Computed values

## barite-type barium fluoroberyllate
r2SCAN meta-GGA results
barium phonon band centre: 98 1/cm
beryllium phonon band centre: 731 1/cm
fluorine phonon band centre: 286 1/cm

## tetragonal CoGa3 [P42/mnm]
r2SCAN meta-GGA results
cobalt phonon band centre: 232 1/cm
gallium phonon band centre: 143 1/cm

## tetragonal RuIrO4 [I41md]
r2SCAN meta-GGA results
average phonon wavenumber: 434 1/cm
Θ_D from the first moment of the phonon DOS: 833 K
maximum phonon gap width Δω_max: 74 1/cm
vibrational zero-point energy: 80.8 meV per atom
constant-volume specific heat (Cv, 298 K): 0.289 J/g·K

## alpha-NaFeO2-type KCeS2
r2SCAN+rVV10 results
potassium phonon band centre: 124 1/cm
cerium phonon band centre: 114 1/cm
sulfur phonon band centre: 202 1/cm

## M-YTaO4 [C2/c]
r2SCAN meta-GGA results
yttrium phonon band centre: 189 1/cm
tantalum phonon band centre: 184 1/cm
oxygen phonon band centre: 458 1/cm

## cubic Ca3Zn3Te2O12 [Ia-3d]
r2SCAN meta-GGA results
calcium phonon band centre: 212 1/cm
zinc phonon band centre: 199 1/cm
tellurium phonon band centre: 260 1/cm
oxygen phonon band centre: 453 1/cm

## monoclinic MgBe2S3 [Cc]
r2SCAN meta-GGA results
magnesium phonon band centre: 278 1/cm
beryllium phonon band centre: 471 1/cm
sulfur phonon band centre: 274 1/cm

## monoclinic lead dithiocyanate [C2/c]
r2SCAN+rVV10 results
lead phonon band centre: 60 1/cm
carbon phonon band centre: 745 1/cm
nitrogen phonon band centre: 538 1/cm
sulfur phonon band centre: 230 1/cm

## M′-type samarium tantalate
r2SCAN meta-GGA results
samarium phonon band centre: 146 1/cm
tantalum phonon band centre: 186 1/cm
oxygen phonon band centre: 453 1/cm

## triclinic Sr4Ru4O11 [P1]
r2SCAN meta-GGA results
strontium phonon band centre: 128 1/cm
ruthenium phonon band centre: 227 1/cm
oxygen phonon band centre: 375 1/cm

## tetragonal KBS2O8 [P4/ncc]
r2SCAN meta-GGA results
potassium phonon band centre: 115 1/cm
boron phonon band centre: 831 1/cm
sulfur phonon band centre: 688 1/cm
oxygen phonon band centre: 550 1/cm

## rhodium sesquioxide(II)
r2SCAN meta-GGA results
rhodium phonon band centre: 249 1/cm
oxygen phonon band centre: 526 1/cm

## EuZnSbF [P4/nmm]
r2SCAN meta-GGA results
europium phonon band centre: 85 1/cm
zinc phonon band centre: 118 1/cm
antimony phonon band centre: 113 1/cm
fluorine phonon band centre: 224 1/cm

## orthorhombic TlCoUS3 [Cmcm]
r2SCAN meta-GGA results
thallium phonon band centre: 34 1/cm
cobalt phonon band centre: 158 1/cm
uranium phonon band centre: 100 1/cm
sulfur phonon band centre: 227 1/cm

## Sr3WO6 [P21/c]
r2SCAN meta-GGA results
strontium phonon band centre: 140 1/cm
tungsten phonon band centre: 185 1/cm
oxygen phonon band centre: 400 1/cm

## monoclinic Ag2CdSiSe3S [Cm]
r2SCAN+rVV10 results
silver phonon band centre: 72 1/cm
cadmium phonon band centre: 92 1/cm
silicon phonon band centre: 359 1/cm
selenium phonon band centre: 152 1/cm
sulfur phonon band centre: 261 1/cm

## UPtGa [P-62m]
r2SCAN meta-GGA results
uranium phonon band centre: 92 1/cm
platinum phonon band centre: 93 1/cm
gallium phonon band centre: 151 1/cm

## triclinic BaBiO(AsO4) [P-1]
r2SCAN meta-GGA results
barium phonon band centre: 101 1/cm
bismuth phonon band centre: 107 1/cm
arsenic phonon band centre: 322 1/cm
oxygen phonon band centre: 412 1/cm

## monoclinic Ba3B2S6 [C2/c]
r2SCAN+rVV10 results
barium phonon band centre: 87 1/cm
boron phonon band centre: 623 1/cm
sulfur phonon band centre: 233 1/cm

## C16H12MnN8 [C2/c]
r2SCAN+rVV10 results
manganese phonon band centre: 172 1/cm
carbon phonon band centre: 847 1/cm
nitrogen phonon band centre: 606 1/cm
hydrogen phonon band centre: 1672 1/cm

## triclinic AlTiO3 [P1]
r2SCAN+U results
aluminum phonon band centre: 409 1/cm
titanium phonon band centre: 299 1/cm
oxygen phonon band centre: 483 1/cm

## orthorhombic Cd2GeP4 [Pnma]
r2SCAN meta-GGA results
cadmium phonon band centre: 94 1/cm
germanium phonon band centre: 193 1/cm
phosphorus phonon band centre: 290 1/cm

## Cs8Ta6O19 [I4/m]
r2SCAN meta-GGA results
cesium phonon band centre: 61 1/cm
tantalum phonon band centre: 179 1/cm
oxygen phonon band centre: 437 1/cm

## orthorhombic chromium disilicide [Fddd]
r2SCAN meta-GGA results
chromium phonon band centre: 301 1/cm
silicon phonon band centre: 342 1/cm